Simulation summary

According to GGA-PBEsol, CaRh2Si2 (100) in I4/mmm (6.1 Å film) has a surface energy of 1.85 J/m2.
At the PET-OMat-S (machine-learned potential) level, the (110) surface of Mn2PtPd in Pmmm (6.6 Å film) (remark: not the ground state) shows a surface energy of 1.27 J/m2.
According to DFT-LDA, YNi2Zn (001) in Pmma (19.6 Å film) (remark: doubtful: it includes the strain energy of another functional's geometry) has a surface energy of 1.13 J/m2.
At the vdW-DF-cx level, TiIrAl2 (100) in I-4m2 (11.7 Å film) (remark: doubtful: it includes the strain energy of another functional's geometry) shows a surface energy of 2.24 J/m2.
At the HSE level, the (010) surface of CuSnSbSe3 in P21/m (6.0 Å film) (remark: doubtful: it includes the strain energy of another functional's geometry) shows a surface energy of 0.27 J/m2.
According to BEEF-vdW, BaMg2Au (001) in Cmcm (12.6 Å film) (remark: doubtful: it includes the strain energy of another functional's geometry) has a surface energy of 0.66 J/m2.
According to DFT-LDA, the (10-10) surface of TiPd7Cu4 in P-3m1 (3.7 Å film) (remark: doubtful: it includes the strain energy of another functional's geometry) has a surface energy of 2.29 J/m2.
At the HSE level, the (001) surface of TiMoSi in Pnma (8.0 Å film) (remark: doubtful: it includes the strain energy of another functional's geometry) shows a surface energy of 2.67 J/m2.